DFT results

## α-Si3N4 in P31c, Al substituting for Si (site 1 of 2), 1 in 12
DFT-PBEsol results
remark: doubtful
total magnetic moment per cell: 0.486 Bohr magnetons
max. atomic spin moment ms: 0.097 Bohr magnetons

## Al5As3P2 in #160
DFT (r2SCAN) results
effective mass of electrons: 0.33 m0

## Cl2Ga(001) surface in #52, film 14.2 angstroms in thickness
DFT (r2SCAN) results
calculated electronic band gap: 4.34 eV

## O4TiZr(010) surface in #11, film 5.8 angstroms in thickness
SevenNet-0 (machine-learned potential) results
surface formation energy: 0.34 J m⁻²

## GeSi3Ti2(001) surface in #13, film 8.6 angstroms in thickness
DFT-PBEsol results
⟨dNN⟩: 2.515 angstrom
slab thickness between the outermost nuclei: 6.927 angstrom
minimum interatomic distance: 2.452 angstrom

## AlAs2Sc in #166, tin on the aluminum site, 1 out of 7
DFT-PBE results
energy of substitution: 1.00 eV

## N3TaW2(11-20) surface in #187, film 7.3 angstroms in thickness
r²SCAN+SOC results
electron work function: 4.61 eV

## AgP2Se6V in #5
DFT (LDA) results
remark: doubtful: the cell's symmetry or starting geometry may have kept it from a lower structure
DOS within ~0.2 eV of EF: 0.526 states/eV per atom
spin polarization near EF: 99.82 %

## MoSeTe in #62, free-standing 2D crystal, 1-layer slab
PBE+D3(BJ) results
⟨dNN⟩: 2.628 angstrom
vertical distance between the top and bottom atoms: 4.179 angstrom
lattice constant a: 3.315 angstrom
unit-cell parameter b: 6.020 angstrom

## HfZr2CN2 in P-3m1, (10-10) surface, 11.2 Å film
DFT (r2SCAN) results
remark: doubtful: it includes the strain energy of another functional's geometry
surface formation energy: 2.80 J m⁻²

## AlAs2Ga2P in #119, neutral arsenic on the aluminum site, 30-atom host supercell, chemical potentials taken from the elemental phases
DFT-PBEsol results
remark: doubtful: it includes the strain energy of another functional's geometry
E_form: 2.26 eV

## eta-AuSn4(001) surface in #68, film 13.1 angstroms in thickness
optB88-vdW results
electron work function: 4.46 eV

## strontiofluorite (F2Sr), (110) facet, film 10.4 angstroms in thickness
PW91 results
IP: 6.51 eV
observed: F2Sr (Fm-3m): ionisation energy 10.96 eV (printed as work function, Fermi energy plus half the gap)

## TiTa2Ru3 in P4/mmm, (101) surface, 11.6 Å film
DFT-PBEsol results
DOS within ~0.2 eV of EF: 0.795 states/eV per atom

## Au2CuPt3(100) surface in #12, film 8.6 angstroms in thickness
BLYP results
electron work function: 4.93 eV

## monoclinic HfO2(001) surface in #14, film 7.9 angstroms in thickness
DFT-PBE results
E_vac − E_CBM: 2.88 eV
observed: HfO2 (phase not stated): electron affinity 2.5 eV

## Pt3PdGe2Si2 in Pm, Ga substituting for Ge (site 2 of 2), 25% Ga
WC results
DOS within ~0.4 eV of EF: 0.244 states/eV per atom

## face-centered cubic Ni(111) surface, film 10.0 angstroms in thickness
EAM (force field) results
surface formation energy: 1.62 J m⁻²
observed: Ni (Fm-3m): mean surface energy 2.28 J/m² (crystal-vapor)

## Hg5S4Te in #119
PBEsol+D3(BJ) results
calculated energy gap between occupied and unoccupied states: 0.000 eV

## ilmenite-type MgGeO3 in R-3, (11-20) surface, 9.9 Å film
PBE0@PBE results
IP: 8.68 eV

## KCu3S2 in C2/m
DFT-PBEsol results
average bond length from K to its 17 closest atoms: 3.478 angstrom

## MoN3Nb2 in #63, neutral carbon at an interstitial site, 36-atom host supercell
DFT (r2SCAN) results
displacement d_max of the most displaced host atom: 0.693 angstrom

## MoS4Ta, phosphorus on the sulfur site (next to 1 Mo and 2 Ta) in a sheet, 4.17% P substitution
DFT-PBE results
DOS within ~0.4 eV of EF: 0.466 states/eV per atom

## C3Hf2N3Ti4 in #8, neutral carbon vacancy (next to 1 Hf and 5 Ti), 36-atom host supercell, chemical potentials taken from the elemental phases
DFT-PBEsol results
E_form: 0.81 eV

## HfN8Si3Zr2 in #6
DFT-PBEsol results
bulk modulus B: 115 GPa

## CoCu in #194
DFT-PBEsol results
lattice constant a: 2.463 angstrom
lattice parameter c: 8.338 angstrom
density ρ: 9.288 g/cc
⟨dNN⟩: 2.463 angstrom
minimum interatomic distance: 2.463 angstrom

## SSeSn in #8, phosphorus on the selenium site (site 4 of 4), 1 out of 8
PBE+D3(BJ) results
energy of substitution: 1.74 eV

## CuP2(001) surface in #14, film 3.4 angstroms in thickness
DFT-PBEsol results
surface formation energy: 1.04 J m⁻²

## bcc Fe in Im-3m, (001) surface, 7.1 Å film
DFT-PBE results
DOS within ~0.2 eV of EF: 1.083 states/eV per atom
spin polarization near EF: -42.97 %
max. atomic spin moment ms: 2.919 Bohr magnetons

## Cd4MgTe5 in #119
DFT (LDA) results
remark: doubtful: it includes the strain energy of another functional's geometry
formation energy per atom: -0.46 eV/atom

## Al2CS(11-20) surface in #160, film 10.4 angstroms in thickness
r²SCAN+D3(BJ) results
remark: doubtful: it includes the strain energy of another functional's geometry
surface formation energy: 1.45 J m⁻²

## BiSbSTe2 in R3m
r²SCAN+D3(BJ) results
calculated smallest direct gap: 0.581 eV